Calculated properties

| Compound | Symmetry | System | Theory | Remark | Result |
|---|---|---|---|---|---|
| AlTi3C | Pm-3m | Br dopant on a C site, 25% Br | r2SCAN | - | unit-cell parameter a 4.274 Å; average of the 6 shortest interatomic distances from the doping site 2.352 Å; per-atom volume change ΔV/V0 7.859 % |
| 2H-BaNiO3 | P63/mmc | Rh substituting for Ni, 1 in 6 | PBEsol | doubtful: the cell isn't fully relaxed | substitution energy E_sub 0.55 eV |
| Ag2Al3 | R-3m | (10-11) surface, 7.6 Å film | HSE06 | - | density of electronic states g(E) within roughly 0.2 eV on either side of the Fermi level 0.212 states/eV per atom |
| Ni8Pt3Fe | P2/m | neutral antisite Fe on the Pt sublattice (next to 2 Fe and 10 Ni), 24-atom cell | r2SCAN | - | mean radial shift ⟨Δr⟩ of the defect's first neighbours (negative if inward) -0.041 Å; maximum atomic displacement in the host lattice 0.075 Å |
| Ti3Cu2O8 | C2/m | neutral missing Ti atom (site 1 of 2), 26-atom cell | M08-SO | not the ground state | calculated energy separation between the highest filled and lowest empty states 4.099 eV; total spin moment ms of the cell 0.000 μB; highest spin moment of any atom 0.030 μB |
| ZnBeSe2 | - | thin film exposing the (010) face, about 8 Å thick ({110} on the underlying cubic axes), with Te for the outermost Se | LDA+SOC | - | E_vac − E_VBM 4.83 eV |
| In3Au3PdSn2 | P3m1 | As substituting for Sn (10-fold site), 1 in 8 | r2SCAN | - | density of electronic states g(E) within roughly 0.4 eV on either side of the Fermi level 0.351 states/eV per atom |
| perovskite ZnGeO3 | Pnma | Se dopant on a Zn site, 1 in 8 | HSE06 | - | substitution energy E_sub 5.16 eV |